Crystal  Symmetry  Theory  Volume per atom [Å^3/atom]
HoCo2Si2  I4/mmm  r2SCAN meta-GGA  14
HfCoP  Pnma  DFT (PBEsol)  13
Li4Sn3Se8  C2/m  r2SCAN meta-GGA  22
SrPd6Ga4  P-6m2  r2SCAN meta-GGA  17
Cu2ZnGeTe4  I-4  r2SCAN+rVV10  27
ZrAgZn  P4/nmm  r2SCAN meta-GGA  18
Mg4ZnO5  I4/m  r2SCAN meta-GGA  9
Ba8In8O19  Cm  r2SCAN meta-GGA  17